{"compound": "bcc Mo symmetric tilt Σ9 (114)/[1-10] GB with As solute", "system": "Γ = 1/0.84 atoms/nm²", "method": "RPBE", "remark": "the same calculation in r2SCAN missed its lab check", "energy change on moving the solute from a substitutional site in bulk Mo to the most stable segregation site [eV]": -1.41}
{"compound": "Ge-decorated Mo(110)–bcc Ta(110) coincidence interface", "system": "area per solute 0.63 nm², surface cell ratio 9:8, relative rotation 19.5°, residual Ta strain 1.1% / 1.1%", "method": "RPBE", "remark": "not checked against measurements; an idealized interface, with no sites tried inside the Ta; an atom of the conductor has entered the other material", "energy change on moving the solute from a substitutional site in bulk Mo to the most stable segregation site [eV]": -0.79}
{"compound": "antimony at the coincidence-lattice interface of molybdenum (110) with the (0001) face of β-phase Si3N4", "system": "solute in place of Mo, 1.1 Å away from the interface plane, areal density one solute per 1.05 nm², 15:2 cell matching, rotation angle 19.5°, Si3N4 in-plane strains of 3.6% and 1.5%", "method": "r2SCAN", "remark": "not checked against measurements; an idealized interface, with no sites tried inside the Si3N4", "E_seg vs. substitutional solute in bulk Mo (E_seg < 0: segregation favored) [eV]": -0.31}
{"compound": "Au at the Mo(110)/TiN(001) coincidence interface", "system": "solute coverage 1 atom per 0.84 nm², 12:10 coincidence cell, 26.2° rotation, TiN strained -1.9% and -4.1%", "method": "PBEsol", "remark": "not checked against measurements; an idealized interface, with no sites tried inside the TiN", "energy change on moving the solute from a substitutional site in bulk Mo to the most stable segregation site [eV]": -1.10}
{"compound": "Y segregant at the Al-terminated Mo(110)/α-Al2O3(0001) coincidence interface", "system": "solute replacing the most open Mo atom, one per 0.77 nm², 11:4 surface-cell coincidence, 7.1° rotation, strain on Al2O3 2.4% and -3.9%", "method": "r2SCAN", "remark": "not checked against measurements; an idealized interface, with no sites tried inside the Al2O3; the cell's two interfaces act on each other across the thin layer; the solute relaxes over 1 Å off that site", "E_seg vs. substitutional solute in bulk Mo (E_seg < 0: segregation favored) [eV]": -1.51}
{"compound": "magnesium at the coincidence-lattice interface between Mo(110) and the N-terminated (000-1) face of wurtzite-structure AlN", "system": "solute coverage 1 atom per 0.84 nm², 6:5 coincidence cell, 19.5° rotation, AlN strained 1.4% and -0.6%", "method": "RPBE", "remark": "not checked against measurements; an idealized interface, with no sites tried inside the AlN", "energy change on moving the solute from a substitutional site in bulk Mo to the most stable segregation site [eV]": -1.07}
{"compound": "Ni at the Mo/TaN coincidence phase boundary, (110) plane of Mo against the Ta-terminated (0001) plane of WC-type TaN", "system": "solute coverage 1 atom per 1.05 nm², 15:14 coincidence cell, 0.4° rotation, TaN strained 1.4% and -0.7%", "method": "PBEsol", "remark": "not checked against measurements; an idealized interface, with no sites tried inside the TaN", "energy change on moving the solute from a substitutional site in bulk Mo to the most stable segregation site [eV]": -0.48}
{"compound": "Ni solute at the CSL-matched Mo(110)‖Ru(0001) interface", "system": "area per solute 1.05 nm², surface cell ratio 15:16, relative rotation 24.7°, residual Ru strain 3% / 0.9%", "method": "r2SCAN", "remark": "not checked against measurements; an idealized interface, with no sites tried inside the Ru", "energy change on moving the solute from a substitutional site in bulk Mo to the most stable segregation site [eV]": -0.76}
{"compound": "Cu at the coincidence interface of Mo(110) with Si-terminated 3C-SiC(111)", "system": "substituting on the most compressed Mo site, one solute atom per 0.84 nm², matched at 6:5 surface cells, rotated by 19.5°, SiC strained by 2.3% and 0.2%", "method": "r2SCAN", "remark": "not checked against measurements; an idealized interface, with no sites tried inside the SiC", "E_seg vs. substitutional solute in bulk Mo (E_seg < 0: segregation favored) [eV]": -0.13}
{"compound": "Cu at the coincidence interface of Mo(110) with two sheets of graphene", "system": "substitutional solute, most open Mo site, 1.12 nm² of interface per solute atom, 16:22 commensurate surface cells, in-plane rotation 6.2°, graphene strained -0.1% and -2.6%", "method": "r2SCAN+rVV10", "remark": "not checked against measurements; an idealized interface, with no sites tried inside the graphene", "E_seg vs. substitutional solute in bulk Mo (E_seg < 0: segregation favored) [eV]": -0.98}